Computed values

[PBEsol] platinum palladium silicide PtPdSi4 [P4/mmm, no. 123], under 5 GPa (remark: without LO-TO splitting): highest-frequency Γ mode without LO–TO splitting = 402 cm^-1
[HSE06] lithium aluminum iridium oxide Li2AlIrO4 [P2/m, no. 10], under biaxial strain of +1% in the (100) plane: computed Eg^dir = 3.652 eV
[HSE06] MgPb5SSe5 [P2/m], +4.5% biaxial strain in the (001) plane, other dimensions held (remark: without LO-TO splitting): highest-frequency Γ mode without LO–TO splitting = 218 cm^-1
[PBEsol] yttrium hafnium nitride Y2HfN3 [P-3m1, no. 164]: ρ(300 K) = 14.0 μΩ cm
[sX-LDA] W-Nb-Mo compound WNbMo6 [Amm2, no. 38]: N(E) within ~0.2 eV of EF = 0.434 states/eV per atom
[r2SCAN] Ba2SeH2 [P-3m1, no. 164], under 8 GPa: min. optical phonon freq. at Γ (imag. as negative) = 83.75 cm^-1, mean electronic dielectric constant ε∞ = 4.545, isotropically averaged refractive index n(λ → ∞) = 2.132, double refraction (ne − no) = -0.009
[r2SCAN] ScGaZnO4 [R3m], +1.5% biaxial strain in the (0001) plane: strain energy = 4.685 meV/atom, mean biaxial stress (tension positive) = 4.313 GPa
[r2SCAN] copper mercury indium telluride CuHg2InTe4 [Cm, no. 8], under biaxial strain of +3.6% in the (010) plane: computed electronic band gap = 0.00 eV
[MACE-MPA-0 (machine-learned potential)] gold gallium telluride AuGaTe2 [I-42d, no. 122]: enthalpy of formation = -0.26 eV/atom
[HSE06] NiAg2Zn3 [P4/mmm]: volume per atom = 14.7 Å3/atom
[rev-vdW-DF2] NbWRu6Si4 [I4/mmm], at 4 GPa: N(E) within ~0.4 eV of EF = 0.499 states/eV per atom
[HSE06] Ag-Au-Sn compound AgAuSn8 [C222, no. 21], under biaxial strain of +1% in the (100) plane (remark: doubtful): strain energy = 1.130 meV/atom
[PBEsol] FrNS3 [R3m, no. 160] (remark: without LO-TO splitting): highest-frequency Γ mode without LO–TO splitting = 807 cm^-1
[PBEsol] Lu-Sc-Ti-Co compound LuScTi4Co6 [I4/mmm, no. 139]: N(E) within ~0.4 eV of EF = 0.939 states/eV per atom, spin polarisation near the Fermi level = -1.53 %, largest atomic spin magnetic moment = 0.229 μ_B
[r2SCAN+D3(BJ)-ATM] cadmium zinc tungsten oxide CdZn3W4O16 [P2, no. 3], cell parameters taken from MgZn3W4O16: computed electronic band gap = 3.30 eV
[r2SCAN] CsCa2InCl6 [R3]: min. optical phonon freq. at Γ (imag. as negative) = 27.06 cm^-1, mean electronic dielectric constant ε∞ = 2.921, isotropically averaged refractive index n(λ → ∞) = 1.709, double refraction (ne − no) = -0.015
[rev-vdW-DF2] β-gallium monosulfide [P63/mmc, no. 194], initial space group P63/mmc: enthalpy of formation = -0.74 eV/atom [observed: formation enthalpy = -209.3 kJ/mol (298 K)]
[LDA] silicon(IV) selenide [Ibam, no. 72]: computed Eg^dir = 1.515 eV
[PBEsol] BaRh3Al2 [P6/mmm] (remark: without LO-TO splitting): highest-frequency Γ mode without LO–TO splitting = 376 cm^-1
[GW (G0W0 from HSE06)] Ga3AlNP3 [Pmm2]: computed Eg^dir = 1.862 eV
[r2SCAN] ScAlSi2O7 [C2, no. 5]: volume per atom = 10.4 Å3/atom
[PET-OMat-S (machine-learned potential)] Al3GaN2P2 [Cmm2]: transverse sound velocity vt of the polycrystalline aggregate = 4.488 km s⁻¹, Debye temperature derived from elastic moduli = 598.2 K
[HSE06] Sc-Hf-Mo compound ScHfMo4 [F-43m, no. 216], under 2.5 GPa: N(E) within ~0.2 eV of EF = 0.583 states/eV per atom
[PBEsol] rubidium gold iodide Rb3AuI2 [I4/mmm, no. 139]: computed Eg^dir = 2.999 eV
[PBEsol] Ca2AlGaNb2O10 [C2]: min. optical phonon freq. at Γ (imag. as negative) = -58.67 cm^-1, mean electronic dielectric constant ε∞ = 4.439, isotropically averaged refractive index n(λ → ∞) = 2.107
[r2SCAN+D3(BJ)] Al6P2AsSb3 [P3m1, no. 156], +3% biaxial strain in (11-20), no Poisson relaxation: computed Eg^dir = 0.534 eV
[HSE06] LaPtGa2Al [Imm2] (remark: doubtful: it includes the strain energy of another functional's geometry): enthalpy of formation = -1.00 eV/atom
[PBEsol] Ba2Mg4P2SbAs [I4mm, no. 107] (remark: without LO-TO splitting): highest-frequency Γ mode without LO–TO splitting = 372 cm^-1
[PET-OMat-S (machine-learned potential)] ordered CdS0.6Te0.4 [Imm2, no. 44]: enthalpy of formation = -0.55 eV/atom
[PBEsol] Mg-Ag-Zn compound MgAgZn2 [I4/mmm, no. 139]: Debye temperature derived from elastic moduli = 268.9 K
[r2SCAN] gold indium telluride AuInTe2 [P1, no. 1] (remark: doubtful): orientationally averaged effective hole mass (harmonic average) = 0.516 mₑ
[r2SCAN] Rb4TeHI [I4mm, no. 107]: enthalpy of formation = -1.12 eV/atom